First-principles data

compound & symmetry & case & method & result \\
\hline
PtNi6 & R-3m & (11-20) surface, 5.1 Å film & DFT (PBEsol) & net magnetization 0.65 μB/atom \\
monoclinic Y₈C₄Bi & No. 12 & neutral point defect Vac_{C} (site 1 of 2), cell size N_atoms = 26 & r2SCAN meta-GGA & density of electronic states g(E) within roughly 0.4 eV on either side of the Fermi level 0.769 states/eV per atom \\
trigonal Ru₃RhPt₂ & No. 156 & (112̄0) facet, film thickness 8.1 Å & PET-MAD-S 1.6 (machine-learned potential) & specific surface energy 2.80 J/m² \\
Hf2NiZnN & P4/nmm & (101) surface, 13.0 Å film & MACE-MPA-0 (machine-learned potential) & specific surface energy 1.56 J/m² \\
trigonal Ta₂W₂SSe₇ & No. 156 & neutral point defect Vac_{W} (next to 6 Se), cell size N_atoms = 48 & vdW-DF3-opt2 & density of electronic states g(E) within roughly 0.4 eV on either side of the Fermi level 0.511 states/eV per atom \\
hexagonal Y₂PtAs₂ & No. 186 & (112̄0) facet, film thickness 8.5 Å & DFT (PBEsol) & specific surface energy 1.34 J/m² \\
monoclinic Mg₃ZnCd₂Se₃Te₃ & No. 8 & - & HSE06 hybrid DFT & calculated band gap 2.02 eV \\
monoclinic tin niobate & No. 15 & (001) facet, film thickness 8.3 Å & HSE03 & calculated lowest direct bandgap 3.302 eV \\
beta-divanadium pentoxide & - & point defect Br_{O} (site 5 of 5), site fraction 1/20 & rVV10 & substitutional energy 4.86 eV \\
orthorhombic Pd₃Cu₃Au₂ & No. 65 & - & PET-OMAD-S (machine-learned potential) & volume 14.0 Å³/atom \\
orthorhombic In₅Al₃As₈ & No. 16 & - & HSE06 hybrid DFT & calculated max. energy gap near E_F 1.220 eV; calculated ε(lowest unoccupied) − ε(highest occupied) 1.220 eV \\
trigonal ScPd₂AgGa₂ & No. 164 & (112̄0) facet, film thickness 8.8 Å & r²SCAN+D3(BJ) & density of electronic states g(E) within roughly 0.2 eV on either side of the Fermi level 0.445 states/eV per atom \\